Relaxed structures from a DFT study of the reaction Si2H5* → SiH2* + SiH3* (decomposition of an adsorbed fragment; the group's SiH3 moves to a surface Si atom that is two bonds from its site, and its Si atom bonds to a surface Ge atom that is two bonds from its site) at the two atoms of one dimer (Si-Si2H5 and Si-H) on otherwise clean Si0.5Ge0.5(001)-2×1, strained to the lattice of Si (−2.0%)

They can include metastable forms and reference structures, such as a clean host or a free molecule. Learned potentials proposed many of the starting structures, and made any amorphous part.

A slab (Ge55H38Si59), relaxed in r2SCAN+rVV10 with the first 64 atoms held:
152
Lattice="15.3748 0 0 0 15.3748 0 0 0 25" pbc="T T F"
H 1.922 0.803 6.033
H 5.766 0.766 6
H 9.609 0.803 6.033
H 13.453 0.766 6
H 1.922 3.04 6.033
H 9.609 3.04 6.033
H 5.766 3.078 6
H 13.453 3.078 6
H 1.922 4.647 6.033
H 5.766 4.647 6.033
H 9.609 4.61 6
H 13.453 4.61 6
H 1.922 6.884 6.033
H 5.766 6.884 6.033
H 9.609 6.921 6
H 13.453 6.921 6
H 1.922 8.453 6
H 5.766 8.453 6
H 9.609 8.453 6
H 13.453 8.491 6.033
H 13.453 10.728 6.033
H 1.922 10.765 6
H 5.766 10.765 6
H 9.609 10.765 6
H 1.922 12.335 6.033
H 5.766 12.335 6.033
H 9.609 12.297 6
H 13.453 12.335 6.033
H 1.922 14.571 6.033
H 5.766 14.571 6.033
H 9.609 14.609 6
H 13.453 14.571 6.033
Si 1.922 1.922 7.018
Ge 5.766 1.922 7.018
Si 9.609 1.922 7.018
Ge 13.453 1.922 7.018
Si 1.922 5.766 7.018
Si 5.766 5.766 7.018
Ge 9.609 5.766 7.018
Ge 13.453 5.766 7.018
Ge 1.922 9.609 7.018
Ge 5.766 9.609 7.018
Ge 9.609 9.609 7.018
Si 13.453 9.609 7.018
Si 1.922 13.453 7.018
Si 5.766 13.453 7.018
Ge 9.609 13.453 7.018
Si 13.453 13.453 7.018
Si 0 1.922 8.424
Ge 3.844 1.922 8.424
Si 7.687 1.922 8.424
Ge 11.531 1.922 8.424
Ge 0 5.766 8.424
Si 3.844 5.766 8.424
Ge 7.687 5.766 8.424
Ge 11.531 5.766 8.424
Ge 0 9.609 8.424
Si 3.844 9.609 8.424
Si 7.687 9.609 8.424
Si 11.531 9.609 8.424
Ge 0 13.453 8.424
Ge 3.844 13.453 8.424
Si 7.687 13.453 8.424
Si 11.531 13.453 8.424
Si 7.674 -0.001 9.797
Si 15.315 0.024 9.811
Ge 7.654 3.82 9.836
Ge 15.316 3.818 9.845
Si 3.886 3.87 9.79
Si 11.574 3.852 9.841
Ge 3.841 7.683 9.812
Ge 11.582 7.703 9.822
Si 15.372 7.689 9.814
Ge 3.864 11.508 9.826
Si 7.691 11.532 9.765
Si 11.565 11.547 9.771
Si 15.353 11.538 9.824
Ge 7.691 7.704 9.857
Ge 11.535 15.335 9.875
Ge 3.832 15.367 9.88
Si 1.841 0.024 11.15
Ge 1.966 3.813 11.142
Si 1.888 7.721 11.141
Si 1.9 11.512 11.119
Si 9.623 11.567 11.054
Ge 9.627 3.821 11.194
Si 9.665 7.702 11.159
Si 9.547 15.308 11.192
Si 13.42 3.834 11.311
Ge 5.736 3.85 11.329
Ge 5.743 7.692 11.328
Ge 13.508 7.746 11.299
Ge 5.817 11.528 11.272
Ge 13.455 11.566 11.292
Ge 5.798 15.34 11.323
Si 13.468 15.363 11.3
Si 9.734 9.659 12.346
Si 1.915 1.896 12.521
Si 9.588 1.862 12.509
Ge 1.914 5.789 12.529
Si 1.925 9.63 12.471
Ge 1.879 13.444 12.501
Si 9.562 13.388 12.539
Ge 9.571 5.799 12.604
Si 13.446 1.916 12.662
Si 13.487 9.651 12.745
Ge 5.686 1.899 12.792
Ge 5.746 5.78 12.839
Ge 13.512 5.777 12.75
Ge 5.766 9.625 12.777
Ge 5.788 13.409 12.837
Si 13.42 13.493 12.756
Si 7.939 9.631 13.756
Ge 11.474 1.807 14.017
Ge 0.031 1.87 14.035
Si 0.11 9.561 13.986
Si 3.704 9.706 14.035
Ge 11.457 9.795 13.997
Ge 7.762 1.84 14.076
Si 3.672 1.987 14.085
Si 0.098 5.936 14.122
Si 3.726 13.262 14.079
Ge 11.383 13.404 14.071
Si 0.01 13.577 14.074
Ge 3.741 5.636 14.219
Ge 7.747 5.882 14.25
Ge 11.524 5.948 14.159
Si 7.793 13.232 14.185
Si 0.933 3.9 14.839
Si 10.745 3.869 14.836
Si 2.804 7.709 14.816
Si 0.937 11.581 14.781
Si 8.765 15.22 14.922
Ge 2.843 15.296 14.886
Si 10.796 7.91 15.3
Si 8.407 7.967 15.331
Si 8.549 11.282 15.308
Ge 8.402 3.81 15.399
Si 0.577 7.792 15.52
Ge 0.462 0.001 15.687
Ge 3.19 3.742 15.748
Ge 3.212 11.481 15.666
Ge 11.023 11.543 15.726
Ge 11.044 15.325 15.677
H 6.06 9.65 16.587
H 11.381 7.919 16.672
Si 7.542 9.682 16.774
Si 7.89 3.66 17.71
H 6.412 3.643 17.85
H 7.819 9.653 18.239
H 8.462 2.412 18.273
H 8.447 4.838 18.418

A slab (Ge55H38Si59), relaxed in r2SCAN+rVV10 with the first 64 atoms held:
152
Lattice="15.3748 0 0 0 15.3748 0 0 0 25" pbc="T T F"
H 1.922 0.803 6.033
H 5.766 0.766 6
H 9.609 0.803 6.033
H 13.453 0.766 6
H 1.922 3.04 6.033
H 9.609 3.04 6.033
H 5.766 3.078 6
H 13.453 3.078 6
H 1.922 4.647 6.033
H 5.766 4.647 6.033
H 9.609 4.61 6
H 13.453 4.61 6
H 1.922 6.884 6.033
H 5.766 6.884 6.033
H 9.609 6.921 6
H 13.453 6.921 6
H 1.922 8.453 6
H 5.766 8.453 6
H 9.609 8.453 6
H 13.453 8.491 6.033
H 13.453 10.728 6.033
H 1.922 10.765 6
H 5.766 10.765 6
H 9.609 10.765 6
H 1.922 12.335 6.033
H 5.766 12.335 6.033
H 9.609 12.297 6
H 13.453 12.335 6.033
H 1.922 14.571 6.033
H 5.766 14.571 6.033
H 9.609 14.609 6
H 13.453 14.571 6.033
Si 1.922 1.922 7.018
Ge 5.766 1.922 7.018
Si 9.609 1.922 7.018
Ge 13.453 1.922 7.018
Si 1.922 5.766 7.018
Si 5.766 5.766 7.018
Ge 9.609 5.766 7.018
Ge 13.453 5.766 7.018
Ge 1.922 9.609 7.018
Ge 5.766 9.609 7.018
Ge 9.609 9.609 7.018
Si 13.453 9.609 7.018
Si 1.922 13.453 7.018
Si 5.766 13.453 7.018
Ge 9.609 13.453 7.018
Si 13.453 13.453 7.018
Si 0 1.922 8.424
Ge 3.844 1.922 8.424
Si 7.687 1.922 8.424
Ge 11.531 1.922 8.424
Ge 0 5.766 8.424
Si 3.844 5.766 8.424
Ge 7.687 5.766 8.424
Ge 11.531 5.766 8.424
Ge 0 9.609 8.424
Si 3.844 9.609 8.424
Si 7.687 9.609 8.424
Si 11.531 9.609 8.424
Ge 0 13.453 8.424
Ge 3.844 13.453 8.424
Si 7.687 13.453 8.424
Si 11.531 13.453 8.424
Si 7.674 -0.001 9.797
Si 15.315 0.024 9.811
Ge 7.654 3.82 9.835
Ge 15.316 3.818 9.845
Si 3.885 3.871 9.79
Si 11.575 3.852 9.841
Ge 3.841 7.683 9.812
Ge 11.582 7.703 9.823
Si 15.372 7.689 9.815
Ge 3.864 11.508 9.826
Si 7.691 11.532 9.765
Si 11.565 11.547 9.771
Si 15.353 11.538 9.824
Ge 7.691 7.704 9.857
Ge 11.535 15.335 9.875
Ge 3.832 15.367 9.88
Ge 1.966 3.813 11.141
Si 1.888 7.72 11.142
Si 1.9 11.511 11.119
Si 9.623 11.567 11.055
Si 1.841 0.023 11.15
Ge 9.627 3.822 11.193
Si 9.665 7.702 11.159
Si 9.548 15.309 11.193
Si 13.42 3.834 11.311
Ge 5.736 3.85 11.328
Ge 5.743 7.692 11.328
Ge 13.508 7.746 11.3
Ge 5.817 11.528 11.272
Ge 13.455 11.567 11.292
Ge 5.798 15.34 11.323
Si 13.468 15.363 11.3
Si 9.734 9.659 12.346
Si 1.915 1.895 12.52
Si 9.589 1.864 12.508
Ge 1.914 5.788 12.529
Si 1.925 9.63 12.471
Ge 1.88 13.443 12.502
Si 9.561 13.389 12.539
Ge 9.57 5.799 12.603
Si 13.447 1.916 12.663
Si 13.487 9.651 12.745
Ge 5.687 1.899 12.79
Ge 5.747 5.779 12.838
Ge 13.512 5.777 12.751
Ge 5.766 9.624 12.777
Ge 5.788 13.409 12.837
Si 13.42 13.493 12.757
Si 7.939 9.63 13.756
Ge 11.473 1.807 14.017
Ge 0.033 1.872 14.035
Si 0.11 9.563 13.986
Si 3.704 9.706 14.035
Ge 11.457 9.795 13.997
Ge 7.763 1.843 14.074
Si 3.672 1.986 14.084
Si 0.099 5.937 14.124
Si 3.726 13.261 14.08
Ge 11.382 13.403 14.072
Si 0.009 13.579 14.075
Ge 3.742 5.636 14.218
Ge 11.523 5.947 14.157
Si 7.793 13.232 14.185
Ge 7.747 5.88 14.25
Si 0.936 3.901 14.842
Si 10.74 3.869 14.833
Si 2.805 7.709 14.816
Si 0.937 11.583 14.781
Si 8.763 15.222 14.921
Ge 2.844 15.296 14.886
Si 10.795 7.909 15.299
Si 8.406 7.965 15.331
Si 8.548 11.281 15.308
Ge 8.398 3.808 15.403
Si 0.579 7.794 15.52
Ge 0.464 0.003 15.687
Ge 3.195 3.741 15.748
Ge 3.212 11.48 15.666
Ge 11.022 11.542 15.727
Ge 11.042 15.326 15.677
H 6.059 9.648 16.585
H 11.383 7.917 16.67
Si 7.541 9.681 16.773
Si 7.91 3.658 17.73
H 7.196 2.384 17.991
H 7.044 4.804 18.103
H 7.817 9.652 18.239
H 9.159 3.702 18.529

A slab (Ge55H38Si59), relaxed in r2SCAN+rVV10 with the first 64 atoms held:
152
Lattice="15.3748 0 0 0 15.3748 0 0 0 25" pbc="T T F"
H 1.922 0.803 6.033
H 5.766 0.766 6
H 9.609 0.803 6.033
H 13.453 0.766 6
H 1.922 3.04 6.033
H 9.609 3.04 6.033
H 5.766 3.078 6
H 13.453 3.078 6
H 1.922 4.647 6.033
H 5.766 4.647 6.033
H 9.609 4.61 6
H 13.453 4.61 6
H 1.922 6.884 6.033
H 5.766 6.884 6.033
H 9.609 6.922 6
H 13.453 6.922 6
H 1.922 8.453 6
H 5.766 8.453 6
H 9.609 8.453 6
H 13.453 8.491 6.033
H 13.453 10.728 6.033
H 1.922 10.765 6
H 5.766 10.765 6
H 9.609 10.765 6
H 1.922 12.335 6.033
H 5.766 12.335 6.033
H 9.609 12.297 6
H 13.453 12.335 6.033
H 1.922 14.571 6.033
H 5.766 14.571 6.033
H 9.609 14.609 6
H 13.453 14.571 6.033
Si 1.922 1.922 7.018
Ge 5.766 1.922 7.018
Si 9.609 1.922 7.018
Ge 13.453 1.922 7.018
Si 1.922 5.766 7.018
Si 5.766 5.766 7.018
Ge 9.609 5.766 7.018
Ge 13.453 5.766 7.018
Ge 1.922 9.609 7.018
Ge 5.766 9.609 7.018
Ge 9.609 9.609 7.018
Si 13.453 9.609 7.018
Si 1.922 13.453 7.018
Si 5.766 13.453 7.018
Ge 9.609 13.453 7.018
Si 13.453 13.453 7.018
Si 0 1.922 8.424
Ge 3.844 1.922 8.424
Si 7.687 1.922 8.424
Ge 11.531 1.922 8.424
Ge 0 5.766 8.424
Si 3.844 5.766 8.424
Ge 7.687 5.766 8.424
Ge 11.531 5.766 8.424
Ge 0 9.609 8.424
Si 3.844 9.609 8.424
Si 7.687 9.609 8.424
Si 11.531 9.609 8.424
Ge 0 13.453 8.424
Ge 3.844 13.453 8.424
Si 7.687 13.453 8.424
Si 11.531 13.453 8.424
Si 7.675 0.004 9.795
Si 15.314 0.029 9.816
Ge 7.662 3.815 9.823
Si 11.612 3.827 9.815
Ge 15.329 3.812 9.845
Si 3.879 3.861 9.777
Ge 3.828 7.695 9.814
Ge 7.665 7.716 9.84
Ge 11.569 7.736 9.825
Si 15.359 7.69 9.819
Ge 3.875 11.498 9.841
Si 7.7 11.524 9.784
Si 11.537 11.525 9.799
Si 15.347 11.533 9.825
Ge 3.834 0.002 9.883
Ge 11.539 15.35 9.875
Ge 1.976 3.812 11.146
Ge 9.664 3.754 11.119
Si 1.877 7.713 11.146
Si 9.624 7.765 11.13
Si 1.897 11.509 11.119
Si 9.602 11.507 11.138
Si 1.843 0.026 11.153
Si 9.547 0.002 11.187
Ge 5.806 0.001 11.328
Si 13.467 0.004 11.313
Ge 5.727 3.827 11.291
Si 13.442 3.81 11.309
Ge 5.733 7.714 11.327
Ge 13.496 7.727 11.31
Ge 5.839 11.505 11.306
Ge 13.446 11.549 11.3
Ge 9.773 5.785 12.342
Si 1.912 1.895 12.528
Ge 1.95 5.785 12.543
Si 1.899 9.627 12.468
Si 9.592 9.611 12.547
Ge 1.898 13.442 12.499
Si 9.64 13.432 12.465
Si 9.573 1.894 12.585
Si 13.41 1.915 12.709
Ge 13.542 5.745 12.738
Ge 5.746 5.761 12.749
Si 13.458 13.488 12.74
Ge 5.72 1.928 12.833
Si 13.464 9.633 12.764
Ge 5.77 13.431 12.801
Ge 5.769 9.609 12.86
Ge 7.914 5.782 13.785
Ge 0.027 1.864 14.045
Ge 11.503 5.776 14.031
Si 0.095 9.544 14.003
Si 3.668 9.702 14.036
Si 7.837 13.421 14.037
Ge 11.421 1.871 14.073
Si 3.677 1.998 14.086
Si 0.117 5.908 14.116
Ge 11.434 9.651 14.068
Si 3.734 13.271 14.089
Ge 11.431 13.462 14.051
Si 0.032 13.57 14.075
Ge 7.747 1.996 14.249
Ge 3.798 5.633 14.23
Si 7.807 9.525 14.182
Si 2.811 7.689 14.817
Si 0.938 11.566 14.784
Si 0.953 3.884 14.854
Si 8.849 11.501 14.89
Ge 2.849 15.309 14.891
Si 8.834 15.35 14.917
Si 10.927 3.864 15.298
Si 8.477 7.522 15.317
Si 10.86 7.68 15.282
Ge 8.502 4.076 15.426
Si 0.583 7.762 15.517
Ge 3.212 11.48 15.669
Ge 11.114 11.559 15.661
Ge 11.102 15.339 15.673
Ge 0.468 15.371 15.692
Ge 3.217 3.743 15.757
H 11.415 7.678 16.667
H 6.188 5.846 16.781
Si 7.677 5.882 16.878
H 13.434 3.836 17.197
Si 11.959 3.895 17.392
H 11.624 5.148 18.117
H 11.538 2.734 18.216
H 8.052 5.925 18.321

A slab (Ge55H38Si59), relaxed in r2SCAN+rVV10 with the first 64 atoms held:
152
Lattice="15.3748 0 0 0 15.3748 0 0 0 25" pbc="T T F"
H 1.922 0.803 6.033
H 5.766 0.766 6
H 9.609 0.803 6.033
H 13.453 0.766 6
H 1.922 3.04 6.033
H 9.609 3.04 6.033
H 5.766 3.078 6
H 13.453 3.078 6
H 1.922 4.647 6.033
H 5.766 4.647 6.033
H 9.609 4.61 6
H 13.453 4.61 6
H 1.922 6.884 6.033
H 5.766 6.884 6.033
H 9.609 6.922 6
H 13.453 6.922 6
H 1.922 8.453 6
H 5.766 8.453 6
H 9.609 8.453 6
H 13.453 8.491 6.033
H 13.453 10.728 6.033
H 1.922 10.765 6
H 5.766 10.765 6
H 9.609 10.765 6
H 1.922 12.335 6.033
H 5.766 12.335 6.033
H 9.609 12.297 6
H 13.453 12.335 6.033
H 1.922 14.571 6.033
H 5.766 14.571 6.033
H 9.609 14.609 6
H 13.453 14.571 6.033
Si 1.922 1.922 7.018
Ge 5.766 1.922 7.018
Si 9.609 1.922 7.018
Ge 13.453 1.922 7.018
Si 1.922 5.766 7.018
Si 5.766 5.766 7.018
Ge 9.609 5.766 7.018
Ge 13.453 5.766 7.018
Ge 1.922 9.609 7.018
Ge 5.766 9.609 7.018
Ge 9.609 9.609 7.018
Si 13.453 9.609 7.018
Si 1.922 13.453 7.018
Si 5.766 13.453 7.018
Ge 9.609 13.453 7.018
Si 13.453 13.453 7.018
Si 0 1.922 8.424
Ge 3.844 1.922 8.424
Si 7.687 1.922 8.424
Ge 11.531 1.922 8.424
Ge 0 5.766 8.424
Si 3.844 5.766 8.424
Ge 7.687 5.766 8.424
Ge 11.531 5.766 8.424
Ge 0 9.609 8.424
Si 3.844 9.609 8.424
Si 7.687 9.609 8.424
Si 11.531 9.609 8.424
Ge 0 13.453 8.424
Ge 3.844 13.453 8.424
Si 7.687 13.453 8.424
Si 11.531 13.453 8.424
Si 15.317 0.027 9.813
Ge 7.653 3.82 9.842
Si 3.889 3.872 9.794
Si 11.563 3.851 9.848
Ge 3.845 7.681 9.818
Ge 7.678 7.706 9.848
Ge 11.578 7.705 9.821
Si 15.372 7.685 9.815
Ge 3.864 11.508 9.824
Si 7.692 11.532 9.765
Si 11.569 11.546 9.765
Si 15.361 11.537 9.82
Si 7.671 15.373 9.795
Ge 15.314 3.817 9.85
Ge 11.537 15.338 9.874
Ge 3.839 15.37 9.884
Si 1.845 0.026 11.15
Ge 1.967 3.813 11.144
Si 1.888 7.716 11.142
Si 9.648 7.682 11.137
Si 1.903 11.511 11.121
Si 9.632 11.568 11.05
Ge 9.618 3.821 11.211
Si 9.545 15.338 11.184
Si 13.468 0.007 11.303
Si 13.414 3.828 11.314
Ge 5.735 3.854 11.339
Ge 5.747 7.669 11.341
Ge 13.506 7.714 11.297
Ge 5.817 11.528 11.27
Ge 13.46 11.567 11.28
Ge 5.805 15.361 11.335
Si 9.707 9.642 12.317
Si 1.915 1.895 12.525
Si 9.582 1.861 12.542
Ge 1.913 5.788 12.536
Si 1.93 9.627 12.468
Ge 1.887 13.444 12.5
Si 9.561 13.404 12.507
Ge 9.556 5.814 12.602
Si 13.424 1.923 12.69
Si 13.531 9.64 12.709
Si 13.457 13.495 12.735
Ge 5.718 1.914 12.821
Ge 13.491 5.756 12.77
Ge 5.756 9.619 12.766
Ge 5.776 13.416 12.824
Ge 5.788 5.768 12.876
Si 7.926 9.618 13.751
Ge 11.482 9.619 13.911
Ge 0.029 1.876 14.035
Si 0.123 9.556 13.992
Si 3.702 9.697 14.036
Ge 11.406 13.546 14.013
Ge 11.451 1.83 14.059
Si 3.68 1.992 14.084
Si 0.091 5.931 14.125
Si 3.725 13.267 14.083
Si 7.798 13.314 14.142
Si 0.025 13.582 14.08
Ge 7.773 1.997 14.157
Ge 3.754 5.629 14.22
Ge 11.482 5.841 14.16
Ge 7.792 5.775 14.314
Si 0.94 3.901 14.845
Si 2.806 7.695 14.818
Si 0.944 11.581 14.782
Si 10.526 3.835 14.895
Ge 2.847 15.306 14.887
Si 8.724 15.329 14.893
Si 10.795 7.817 15.292
Si 8.408 7.938 15.308
Si 8.452 11.319 15.277
Ge 10.882 11.524 15.279
Si 0.577 7.785 15.525
Ge 0.465 0.01 15.691
Ge 3.218 11.477 15.665
Ge 11.009 15.355 15.698
Ge 3.194 3.741 15.751
Ge 8.292 3.819 15.827
H 11.397 7.907 16.653
H 6.143 9.669 16.706
Si 7.634 9.659 16.799
H 13.383 11.189 17.193
Si 11.928 11.418 17.407
H 8.008 9.681 18.242
H 11.376 10.296 18.207
H 11.742 12.687 18.153
